First-principles data

Compound  Space group  System  Functional  Remark  Result
4H-silicon carbide  -  Si-site Be next to Si-site vanadium, global-minimum configuration found for each charge state  DD-r²SCAN  not checked against measurements  lowest eigenvalue of the elastic dipole tensor in charge state -2, with the Fermi level at the VBM (positive for lattice expansion) 2.3 eV; median eigenvalue of P<sub>ij</sub> for q = -2 and E<sub>F</sub> = E<sub>v</sub> (positive = lattice expansion) 4.9 eV; largest eigenvalue of the defect force-dipole tensor at charge -2, with the Fermi level at the valence band edge (positive when the defect expands the lattice) 6.7 eV
monoclinic zirconium oxide  -  Ga<sub>Zr</sub>–Ge<sub>Zr</sub> pair, global-minimum configuration found for each charge state  r²SCAN  not checked against measurements  lowest eigenvalue of the elastic dipole tensor in charge state -3, with the Fermi level at the VBM (positive for lattice expansion) 0.2 eV; median eigenvalue of P<sub>ij</sub> for q = -3 and E<sub>F</sub> = E<sub>v</sub> (positive = lattice expansion) 9.0 eV; largest eigenvalue of the defect force-dipole tensor at charge -3, with the Fermi level at the valence band edge (positive when the defect expands the lattice) 17.8 eV
theta-aluminium oxide  C2/m, No. 12  N<sub>O</sub>–Si<sub>Al</sub> pair, global-minimum configuration found for each charge state  r²SCAN  the pair may not be bound; not checked against measurements  lowest eigenvalue of the elastic dipole tensor in charge state +2, with the Fermi level at the VBM (positive for lattice expansion) -11.4 eV; median eigenvalue of P<sub>ij</sub> for q = +2 and E<sub>F</sub> = E<sub>v</sub> (positive = lattice expansion) 5.8 eV; largest eigenvalue of the defect force-dipole tensor at charge +2, with the Fermi level at the valence band edge (positive when the defect expands the lattice) 10.3 eV
silicon (Si)  -  Zn<sub>Si</sub>–F<sub>i</sub> pair, global-minimum configuration found for each charge state  HSE06  the spin is unsure  lowest eigenvalue of the elastic dipole tensor in charge state +1, with the Fermi level at the VBM (positive for lattice expansion) 6.2 eV; median eigenvalue of P<sub>ij</sub> for q = +1 and E<sub>F</sub> = E<sub>v</sub> (positive = lattice expansion) 6.2 eV; largest eigenvalue of the defect force-dipole tensor at charge +1, with the Fermi level at the valence band edge (positive when the defect expands the lattice) 17.9 eV